First-principles data

HSE06 on r2SCAN geometries gives an O atom (bonded to 1 In and 2 Ga at 1.81 to 2.08 Å) in a-InGaZnO (In:Ga:Zn = 3:2:1) (quenched structure 5, no defects) (remark: such values missed their lab check; a learned potential made the glass) a ¹⁷O quadrupole coupling C_Q (eQV_zz/h) of 5.77 MHz.
DFT-r2SCAN gives an O atom (bonded to 2 Ga and 1 Zn; 3.07 Å from the defect) at interstitial H (charge -1; as H on metal; nearest metals Zn at 1.6 Å, Ga at 1.7 Å, Ga at 3.5 Å, In at 3.5 Å and In at 3.6 Å) in amorphous In-Ga-Zn oxide (In:Ga:Zn = 1:1:2) (remark: such values missed their lab check; a learned potential made the glass; usually not the lowest form at this charge) a ¹⁷O quadrupole coupling C_Q (eQV_zz/h) of 5.54 MHz and a η (EFG) of 0.39.
DFT-r2SCAN gives an O atom (bonded to 1 In, 2 Ga and 1 Zn; 3.80 Å from the defect) at interstitial H (charge -1; as a hydroxyl; nearest metals Ga at 2.5 Å, In at 2.7 Å, Ga at 2.9 Å, In at 2.9 Å and Ga at 3.1 Å) in a-InGaZnO (In:Ga:Zn = 2:3:1) (remark: such values missed their lab check; a learned potential made the glass; metals trap two of the electrons, and in HSE06 such forms are almost never as stable as charge +1) a ¹⁷O quadrupole coupling C_Q (eQV_zz/h) of 3.10 MHz and a η (EFG) of 0.58.
LAK on r2SCAN geometries gives an O atom (bonded to 3 Ga; 2.91 Å from the defect) at an O vacancy (charge +2; the missing O was bonded to 2 Ga and 1 Zn; nearest metals Zn at 1.7 Å, Ga at 2.2 Å, Ga at 2.6 Å, Ga at 3.1 Å and Zn at 3.1 Å) in amorphous Ga-Zn oxide (Ga:Zn = 2:1) (remark: such values missed their lab check; a learned potential made the glass; includes a lasting rearrangement of the glass; the sign means little, as η is near 1) a ¹⁷O quadrupole coupling C_Q (eQV_zz/h) of 5.08 MHz.
HSE06 on r2SCAN geometries predicts that an O atom (bonded to 2 Ga and 1 Zn at 1.83 to 1.93 Å) (the higher in coupling of 2 such) in amorphous Ga-Zn oxide (Ga:Zn = 1:2) (defect-free, quenched sample 3) (remark: such values missed their lab check; a learned potential made the glass) has a ¹⁷O quadrupole coupling C_Q (eQV_zz/h) of 5.73 MHz.
DFT-r2SCAN gives an O atom (bonded to 1 In, 1 Ga and 2 Zn; 2.50 Å from the defect) at an O vacancy holding two H (charge +2; as one H on metal and a hydroxyl; the missing O was bonded to 3 In and 1 Zn; nearest metals In at 2.1 Å, In at 2.1 Å, Zn at 2.5 Å, In at 2.6 Å and Zn at 3.2 Å) in a-InGaZnO (In:Ga:Zn = 2:1:3) (remark: such values missed their lab check; a learned potential made the glass) a ¹⁷O quadrupole coupling C_Q (eQV_zz/h) of -1.97 MHz and a η (EFG) of 0.84.
LAK on r2SCAN geometries predicts that an O atom (bonded to 3 Ga; 3.39 Å from the defect) at interstitial H (charge -1; as a hydroxyl; nearest metals Ga at 2.4 Å, Zn at 2.4 Å, Ga at 2.5 Å, Ga at 2.5 Å and In at 2.8 Å) in a-InGaZnO (In:Ga:Zn = 1:4:1) (remark: such values missed their lab check; a learned potential made the glass; metals trap two of the electrons, and in HSE06 such forms are almost never as stable as charge +1) has a ¹⁷O quadrupole coupling C_Q (eQV_zz/h) of 4.71 MHz.
DFT-r2SCAN gives an O atom (bonded to 3 In at 2.08 to 2.10 Å) in amorphous indium gallium oxide with an atomic In:Ga ratio of 2:1 (quenched structure 5, no defects) (remark: such values missed their lab check; a learned potential made the glass) a ¹⁷O quadrupole coupling C_Q (eQV_zz/h) of 4.45 MHz and a η (EFG) of 0.32.
HSE06 on r2SCAN geometries gives an O atom (bonded to 4 Zn; 2.82 Å from the defect) at an O vacancy holding two H (charge 0; as two H on metals; the missing O was bonded to 2 In and 2 Zn; nearest metals Zn at 2.1 Å, Zn at 2.1 Å, In at 2.2 Å, In at 2.8 Å and Zn at 3.2 Å) in amorphous indium zinc oxide with an atomic In:Zn ratio of 1:5 (remark: such values missed their lab check; a learned potential made the glass) a ¹⁷O quadrupole coupling C_Q (eQV_zz/h) of -2.27 MHz.
DFT-r2SCAN gives an O atom (bonded to 3 In; 3.09 Å from the defect) at an O vacancy holding one H (charge -1; as H on metal; the missing O was bonded to 3 In and 1 Zn; nearest metals In at 2.1 Å, In at 2.1 Å, Zn at 2.2 Å, In at 2.6 Å and Zn at 3.7 Å) in a-InGaZnO (In:Ga:Zn = 10:1:1) (remark: such values missed their lab check; a learned potential made the glass; it may ionize in a larger cell; metals trap two of the electrons, and in HSE06 such forms are almost never as stable as charge +1) a ¹⁷O quadrupole coupling C_Q (eQV_zz/h) of 2.94 MHz and a η (EFG) of 0.25.
HSE06 on r2SCAN geometries predicts that an O atom (bonded to 3 Ga and 1 Zn; 2.51 Å from the defect) at an O vacancy (charge 0; the missing O was bonded to 3 Ga and 1 Zn; nearest metals Ga at 1.6 Å, Ga at 1.8 Å, Ga at 2.1 Å, Zn at 2.7 Å and Ga at 3.5 Å) in amorphous gallium zinc oxide with an atomic Ga:Zn ratio of 5:1 (remark: such values missed their lab check; a learned potential made the glass) has a ¹⁷O quadrupole coupling C_Q (eQV_zz/h) of 1.82 MHz.
LAK on r2SCAN geometries predicts that an O atom (bonded to 4 Zn; 3.43 Å from the defect) at an O vacancy with one H 2.8 Å away (charge -1; as H on metal; the missing O was bonded to 2 Ga and 1 Zn; the metals nearest to the vacant site are Ga at 1.5 Å, Zn at 1.9 Å, Ga at 2.1 Å, Zn at 3.3 Å and Ga at 3.4 Å) in amorphous gallium zinc oxide with an atomic Ga:Zn ratio of 1:1 (remark: such values missed their lab check; a learned potential made the glass; metals trap two of the electrons) has a ¹⁷O quadrupole coupling C_Q (eQV_zz/h) of 1.90 MHz.
HSE06 on r2SCAN geometries predicts that an O atom (bonded to 3 In; 3.10 Å from the defect) at an O vacancy holding one H (charge +1; as H on metal; the missing O was bonded to 4 In; nearest metals In at 2.1 Å, In at 2.3 Å, In at 2.5 Å, In at 2.6 Å and Ga at 3.3 Å) in a-InGaZnO (In:Ga:Zn = 4:1:1) (remark: such values missed their lab check; a learned potential made the glass) has a ¹⁷O quadrupole coupling C_Q (eQV_zz/h) of 6.42 MHz.
DFT-r2SCAN predicts that an O atom (bonded to 2 In and 2 Zn at 1.95 to 2.59 Å) in a-InGaZnO (In:Ga:Zn = 1:3:2) (quenched structure 6, no defects) (remark: such values missed their lab check; a learned potential made the glass) has a ¹⁷O quadrupole coupling C_Q (eQV_zz/h) of 4.06 MHz and a η (EFG) of 0.37.
HSE06 on r2SCAN geometries gives an O atom (bonded to 2 In and 2 Zn; 3.27 Å from the defect) at an O vacancy (charge +2; the missing O was bonded to 1 In and 3 Zn; nearest metals Zn at 2.0 Å, Zn at 2.1 Å, Zn at 2.5 Å, In at 2.8 Å and In at 2.9 Å) in amorphous indium zinc oxide with an atomic In:Zn ratio of 1:2 (remark: such values missed their lab check; a learned potential made the glass; includes a lasting rearrangement of the glass) a ¹⁷O quadrupole coupling C_Q (eQV_zz/h) of -2.00 MHz.
HSE06 on r2SCAN geometries gives an O atom (bonded to 3 In and 1 Zn at 2.07 to 2.21 Å) in amorphous In-Zn oxide (In:Zn = 2:1) (defect-free, quenched sample 6) (remark: such values missed their lab check; a learned potential made the glass) a ¹⁷O quadrupole coupling C_Q (eQV_zz/h) of -2.77 MHz.
HSE06 on r2SCAN geometries predicts that an O atom (bonded to 2 In and 1 Ga; 3.84 Å from the defect) at interstitial H (charge -1; as H on metal; nearest metals Ga at 1.5 Å, Ga at 2.2 Å, Ga at 2.6 Å, Ga at 3.2 Å and Ga at 3.3 Å) in amorphous indium gallium oxide with an atomic In:Ga ratio of 1:5 (remark: such values missed their lab check; a learned potential made the glass; usually not the lowest form at this charge) has a ¹⁷O quadrupole coupling C_Q (eQV_zz/h) of -3.13 MHz.
DFT-r2SCAN gives an O atom (bonded to 1 In, 2 Ga and 1 Zn; 2.64 Å from the defect) at an O vacancy with one H 3.4 Å away (charge -1; as H on metal; the missing O was bonded to 2 Ga and 2 Zn; the metals nearest to the vacant site are Zn at 1.3 Å, Zn at 1.6 Å, Ga at 2.3 Å, In at 2.8 Å and Ga at 3.2 Å) in a-InGaZnO4 (cooling rate 3 K/ps) (remark: such values missed their lab check; a learned potential made the glass; it may ionize in a larger cell; metals trap two of the electrons, and in HSE06 such forms are almost never as stable as charge +1) a ¹⁷O quadrupole coupling C_Q (eQV_zz/h) of 3.58 MHz and a η (EFG) of 0.61.
LAK on r2SCAN geometries predicts that an O atom (bonded to 2 In and 1 Ga; to 3 In and 1 Ga without the defect; 2.47 Å from the defect) at an O vacancy holding two H (charge +2; as one H on metal and a hydroxyl; the missing O was bonded to 4 In; nearest metals In at 2.1 Å, In at 2.5 Å, In at 2.6 Å, In at 3.1 Å and In at 3.7 Å) in a-InGaZnO (In:Ga:Zn = 3:1:1) (remark: such values missed their lab check; a learned potential made the glass) has a ¹⁷O quadrupole coupling C_Q (eQV_zz/h) of 4.62 MHz.
DFT-r2SCAN predicts that an O atom (bonded to 4 Zn at 1.94 to 2.23 Å) in amorphous gallium zinc oxide with an atomic Ga:Zn ratio of 1:5 (quenched structure 6, no defects) (remark: such values missed their lab check; a learned potential made the glass) has a ¹⁷O quadrupole coupling C_Q (eQV_zz/h) of -1.53 MHz and a η (EFG) of 0.43.
LAK on r2SCAN geometries gives an O atom (bonded to 3 In; 3.49 Å from the defect) at two interstitial H from a split H2 (charge 0; as one H on metal and a hydroxyl; the metals nearest to either H are In at 1.9 Å, In at 2.1 Å, In at 2.6 Å, In at 2.6 Å and In at 3.1 Å) in a-In2O3 (remark: such values missed their lab check; a learned potential made the glass; includes a lasting rearrangement of the glass) a ¹⁷O quadrupole coupling C_Q (eQV_zz/h) of 1.62 MHz.
DFT-r2SCAN gives an O atom (bonded to 1 In and 3 Zn; 3.26 Å from the defect) at an O vacancy with one H 3.2 Å away (charge -1; as H on metal; the missing O was bonded to 1 In, 1 Ga and 1 Zn; the metals nearest to the vacant site are In at 1.7 Å, In at 2.0 Å, In at 2.3 Å, Zn at 2.3 Å and Zn at 3.7 Å) in a-InGaZnO (In:Ga:Zn = 5:1:6) (remark: such values missed their lab check; a learned potential made the glass; the structure isn't a minimum in HSE06; metals trap two of the electrons, and in HSE06 such forms are almost never as stable as charge +1) a ¹⁷O quadrupole coupling C_Q (eQV_zz/h) of 2.24 MHz and a η (EFG) of 0.18.
DFT-r2SCAN gives an O atom (bonded to 3 In and 1 Ga; 2.92 Å from the defect) at an O vacancy (charge 0; the missing O was bonded to 4 In; nearest metals In at 1.7 Å, In at 2.3 Å, In at 2.6 Å, In at 2.7 Å and Ga at 2.9 Å) in amorphous indium gallium oxide with an atomic In:Ga ratio of 3:1 (remark: such values missed their lab check; a learned potential made the glass; it may ionize in a larger cell) a ¹⁷O quadrupole coupling C_Q (eQV_zz/h) of 2.70 MHz and a η (EFG) of 0.77.
DFT-r2SCAN predicts that an O atom (bonded to 4 Zn; 3.37 Å from the defect) at an O vacancy holding one H (charge -1; as H on metal; the missing O was bonded to 2 In and 2 Zn; nearest metals Zn at 2.1 Å, In at 2.2 Å, In at 2.3 Å, Zn at 2.8 Å and Zn at 3.0 Å) in amorphous indium zinc oxide with an atomic In:Zn ratio of 1:3 (remark: such values missed their lab check; a learned potential made the glass; it may ionize in a larger cell; metals trap two of the electrons, and in HSE06 such forms are almost never as stable as charge +1; the sign means little, as η is near 1) has a ¹⁷O quadrupole coupling C_Q (eQV_zz/h) of -1.18 MHz and a η (EFG) of 0.91.